At the r²SCAN level, substitutional tin at the Σ7 (321)[-111] symmetric tilt grain boundary of fcc Au (one Sn atom per 0.32 nm² of boundary, pulled along its normal at 0 K with the lateral lattice held, 44-site bicrystal 5.1 Å across at its narrowest with boundaries 12 Å apart) (remark: not checked against measurements; usually a few % past an instability) shows a maximum normal stress in a first-principles tensile test of 8.0 GPa.

According to RPBE, Ru (Fm-3m) (under a constant hydrostatic pressure of 4 GPa, in tension along [111], other stresses relaxed, stress and strain counted from the hydrostatic state) (remark: not checked against measurements; in r2SCAN an instability sets in before the peak) has a theoretical tensile strength, taken at the first true-stress peak of 49.5 GPa and an engineering tensile strain at peak stress of 20 %.

At the RPBE level, NbAl3 (I4/mmm) (D022 structure, under a constant hydrostatic pressure of 8 GPa, in tension along [100], other stresses relaxed, stress and strain counted from the hydrostatic state) (remark: not checked against measurements; in r2SCAN an instability sets in before the peak) shows a theoretical tensile strength, taken at the first true-stress peak of 24.1 GPa and an engineering tensile strain at peak stress of 14.5 %.

According to r²SCAN, an ordered alloy with Bi on 1 of 8 P sites in InP (F-43m) (neutral In8P7Bi cell of symmetry F-43m, in tension along [111], other stresses relaxed) (remark: not checked against measurements; earlier instabilities weren't tested) has a theoretical tensile strength, taken at the first true-stress peak of 10.6 GPa, an engineering tensile strain at peak stress of 15 % and a relative change in theoretical tensile strength σ_th vs. the pure host of -15.9 %.